DFT results

Within DFT-r2SCAN, Cu2In2Sr [I4/mmm] is found to have a density of electronic states g(E) within roughly 0.2 eV on either side of the Fermi level of 0.465 states/eV per atom.

Al2MoW [Pmmm] was studied in revTPSS, where its density of electronic states g(E) within roughly 0.2 eV on either side of the Fermi level equals 0.616 states/eV per atom.

Within r2SCAN+SOC, HfRu2Sn2Zr [P-4m2] is found to have a density of electronic states g(E) within roughly 0.2 eV on either side of the Fermi level of 1.461 states/eV per atom.

CSc3 [R-3c] was studied in MS1, where its density of electronic states g(E) within roughly 0.2 eV on either side of the Fermi level equals 1.246 states/eV per atom.

Within DFT-PBEsol, As3In4N [Pmm2] is found to have a density of electronic states g(E) within roughly 0.2 eV on either side of the Fermi level of 0.050 states/eV per atom.

Within DFT (LDA), Ni2ScZr [Fm-3m] is found to have a density of electronic states g(E) within roughly 0.2 eV on either side of the Fermi level of 0.855 states/eV per atom and an average Fermi velocity of 3.840 10⁵ m/s.

Within LAK, KCO3 [R-3c] (remark: doubtful: the average over energy may be far from the value at the Fermi level itself, and can even change the other way) is found to have a density of electronic states g(E) within roughly 0.2 eV on either side of the Fermi level of 1.078 states/eV per atom.

Within N12, GeIrSi3V3 [R3] is found to have a density of electronic states g(E) within roughly 0.2 eV on either side of the Fermi level of 0.798 states/eV per atom.

Al2MoRu3 [Cmmm] was studied in DFT-HSE06, where its density of electronic states g(E) within roughly 0.2 eV on either side of the Fermi level equals 0.186 states/eV per atom.

Within DFT-r2SCAN, MnP-type WP [Pnma] (-2% uniaxial strain along [100]) is found to have a density of electronic states g(E) within roughly 0.2 eV on either side of the Fermi level of 0.373 states/eV per atom, a total energy per atom referenced to zero strain of 4.834 meV/atom and a longitudinal stress in uniaxial tension (+) or compression (−) of -5.452 GPa.

Within r2SCAN-L, rock-salt ScS [Fm-3m] (+3.6% uniaxial strain along [110], other dimensions held) is found to have a density of electronic states g(E) within roughly 0.2 eV on either side of the Fermi level of 0.571 states/eV per atom, an average Fermi velocity of 6.650 10⁵ m/s, a total energy per atom referenced to zero strain of 11.71 meV/atom and a longitudinal stress in uniaxial tension (+) or compression (−) of 5.924 GPa.

Within optB86b-vdW, Cu5In [P-6m2] is found to have a density of electronic states g(E) within roughly 0.2 eV on either side of the Fermi level of 0.277 states/eV per atom.

Within DFT-HSE06, PdInAgCu [P4mm] is found to have a density of electronic states g(E) within roughly 0.2 eV on either side of the Fermi level of 0.279 states/eV per atom and an average Fermi velocity of 10.15 10⁵ m/s.

Within HISS, NiY2Zn [P4/mmm] is found to have a density of electronic states g(E) within roughly 0.2 eV on either side of the Fermi level of 0.433 states/eV per atom.

AuIn2La3 [P4/mmm] was studied in DFT-r2SCAN, where its density of electronic states g(E) within roughly 0.2 eV on either side of the Fermi level equals 0.834 states/eV per atom, its directionally averaged bare plasma frequency equals 3.825 eV, its Drude plasma frequency for light polarized in the basal plane equals 3.691 eV, its Drude plasma energy ħω_p along the c axis equals 4.080 eV, its ⟨ρλ⟩ (orientational average) equals 16.91 10⁻¹⁶ Ω m² and its basal-plane ρλ equals 18.92 10⁻¹⁶ Ω m².

Within TM, InNi2Zr [Fm-3m] (at the lattice parameters of TiNi2In) is found to have a density of electronic states g(E) within roughly 0.2 eV on either side of the Fermi level of 0.752 states/eV per atom, an average Fermi velocity of 3.410 10⁵ m/s and a maximum site-projected spin moment of 0.000 μB.

BaCaIr2N2 [P-4m2] was studied in DFT-PBEsol, where its density of electronic states g(E) within roughly 0.2 eV on either side of the Fermi level equals 0.321 states/eV per atom, its G_VRH equals 54.96 GPa, its E_Hill equals 143.2 GPa, its stiffness matrix element C11 equals 392.3 GPa, its stiffness matrix element C12 equals 56.80 GPa and its stiffness matrix element C13 equals 57.33 GPa.

Within DFT-r2SCAN, MgSr2Zn [Fm-3m] is found to have a density of electronic states g(E) within roughly 0.2 eV on either side of the Fermi level of 0.755 states/eV per atom, an average Fermi velocity of 5.124 10⁵ m/s, a directionally averaged bare plasma frequency of 4.258 eV and a ⟨ρλ⟩ (orientational average) of 15.97 10⁻¹⁶ Ω m².

Within DFT-HSE06, AlCuPdRh [F-43m] (under an applied pressure of 3 GPa) is found to have a density of electronic states g(E) within roughly 0.2 eV on either side of the Fermi level of 0.161 states/eV per atom and an average Fermi velocity of 10.09 10⁵ m/s.

IrPt [P4/nmm] was studied in AM05, where its density of electronic states g(E) within roughly 0.2 eV on either side of the Fermi level equals 1.123 states/eV per atom and its average Fermi velocity equals 4.520 10⁵ m/s.

Within rev-vdW-DF2, Hf3ZrN4 [Pmm2] is found to have a density of electronic states g(E) within roughly 0.2 eV on either side of the Fermi level of 0.264 states/eV per atom.

Within DFT-r2SCAN, HfNbP [P-62m] is found to have a density of electronic states g(E) within roughly 0.2 eV on either side of the Fermi level of 0.930 states/eV per atom.

Pt3V2Zn [P4/mmm] (uniaxial strain ∥ [001]: -0.75%) was studied in DFT-HSE06, where its density of electronic states g(E) within roughly 0.2 eV on either side of the Fermi level equals 0.355 states/eV per atom, its total energy per atom referenced to zero strain equals 0.649 meV/atom and its longitudinal stress in uniaxial tension (+) or compression (−) equals -2.334 GPa.

When unstrained FeNi3 (Cu3Au type (L1_2), Pm-3m) is measured, the ordered moment is 2.97 μB (for Fe, 298 K, neutron diffraction and magnetization). Within HSE12s, L12 FeNi3 ((001) in-plane biaxial strain of +2.4%) is found to have a density of electronic states g(E) within roughly 0.2 eV on either side of the Fermi level of 0.162 states/eV per atom, a spin polarization near the Fermi level of 33.54 %, a maximum site-projected spin moment of 3.679 μB, a total energy per atom referenced to zero strain of 6.905 meV/atom and an avg. in-plane stress (+ = tension) of 4.226 GPa.

MoNbS3Se [P3m1] (+1.5% uniaxial deformation along [11-20], cell otherwise fixed) was studied in SCAN+rVV10, where its density of electronic states g(E) within roughly 0.2 eV on either side of the Fermi level equals 0.484 states/eV per atom, its total energy per atom referenced to zero strain equals 2.255 meV/atom and its longitudinal stress in uniaxial tension (+) or compression (−) equals 2.548 GPa.

Within optB88-vdW, Ag3Ti [P6_3/mmc] is found to have a density of electronic states g(E) within roughly 0.2 eV on either side of the Fermi level of 1.028 states/eV per atom, a spin polarization near the Fermi level of 26.15 % and a maximum site-projected spin moment of 0.780 μB.

When Mn4N (Pm-3m) at ambient pressure is measured, the ordered moment is 3.8 μB (for Mn, 1a site). Within AM05, ε-tetramanganese nitride (under an applied pressure of 6 GPa) is found to have a density of electronic states g(E) within roughly 0.2 eV on either side of the Fermi level of 0.960 states/eV per atom, a spin polarization near the Fermi level of 59.28 % and a maximum site-projected spin moment of 2.872 μB.

Within N12, CdCu [P4/mmm] is found to have a density of electronic states g(E) within roughly 0.2 eV on either side of the Fermi level of 0.253 states/eV per atom and an average Fermi velocity of 14.06 10⁵ m/s.

Al2Co3Cu [P4mm] ((001) in-plane biaxial strain of +3%, no out-of-plane cell relaxation) was studied in PBEsol+SOC, where its density of electronic states g(E) within roughly 0.2 eV on either side of the Fermi level equals 0.761 states/eV per atom, its maximum site-projected spin moment equals 1.420 μB and its magnitude of the largest atomic orbital magnetic moment equals 0.056 μB.

La3S2Te [P-3m1] was studied in optB88-vdW, where its density of electronic states g(E) within roughly 0.2 eV on either side of the Fermi level equals 0.612 states/eV per atom.

Within N12, Hg4Se4SnTe [R3m] (remark: doubtful) is found to have a density of electronic states g(E) within roughly 0.2 eV on either side of the Fermi level of 0.279 states/eV per atom.

scandium monoselenide [P-6m2] was studied in MS-PBEl, where its density of electronic states g(E) within roughly 0.2 eV on either side of the Fermi level equals 1.332 states/eV per atom, its average Fermi velocity equals 2.421 10⁵ m/s and its relative energy E_rel (reference: P63/mmc structure) equals 89.21 meV/atom.